DFT results

Calculations on the band of the O-H stretch of weakly hydrogen-bonded OH bonded to Ga and Si (one mode per cell) at the reacting site after the step O-SiMe3* + GaMe3 → O-GaMe2* + SiMe4 (earlier: SiMe3(NMe2) binds at O-H and loses NMe2 as HNMe2) on Q³ α-cristobalite SiO2(101) surface (4.9 SiOH nm⁻²) (supercell cross-section 1.6 nm²) with PBEsol (remark: not checked against measurements; the product may have lower forms) yield an infrared band strength per cell for out-of-plane polarisation of 1.2 km/mol.